Task: estimate the PET-MAD-S 1.6 (machine-learned potential) result for a neutral missing As atom (v_As) (next to 4 Al and 2 Ga) in Al6GaP3As4 (P-1) (28 atoms per supercell, pure elements as reference).
Answer: formation energy 0.31 eV

Q: What does hybrid DFT (HSE06) give for a Cs-on-Rb substitution (Cs_Rb) in rubidium gallium hydride RbGaH2 (Pnma) (sublattice concentration 1/16)?
A: The calculated widest gap near the Fermi level is 2.064 eV and the calculated gap between filled and empty levels is 2.064 eV.

Task: estimate the hybrid DFT (HSE06) result for the (0 0 1) face of ytterbium bromide YbBr2 (Pbcn) (10.8 Å thin film).
Answer: calculated smallest direct gap 3.062 eV

Task: estimate the DFT (LDA) result for the hafnium niobium tantalum carbide HfNbTa6C4 (Cm) (remark: doubtful: it includes the strain energy of another functional's geometry).
Answer: energy of mixing from NbTa3C2 and HfTa3C2 in the C2/m structure -5.549 meV/atom

Task: estimate the BLYP result for the (100) surface of Y2AuSi2 (P4/mbm) (10.2 Å film) (remark: doubtful: it includes the strain energy of another functional's geometry).
Answer: surface energy 0.85 J/m²

Task: estimate the SOGGA result for a neutral missing S atom (v_S) in In2ZnSSe3 (P1) (35 atoms per supercell, pure elements as reference) (remark: doubtful: it includes the strain energy of another functional's geometry).
Answer: formation energy 2.11 eV

Q: What does DFT (LDA) give for ordered W0.5Mo0.5S0.5Se1.5 (P21/m)?
A: The calculated smallest direct gap is 1.323 eV.

Task: estimate the hybrid DFT (HSE06) result for Al substituting for Si (next to 1 Si and 3 Sn) in Sn3Si2 (Cm) (1 in 12).
Answer: substitution energy 0.14 eV